Computed values

[r²SCAN0] chalcopyrite zinc silicon nitride, (110) in-plane biaxial strain of +1%: calculated minimum vertical band gap = 5.853 eV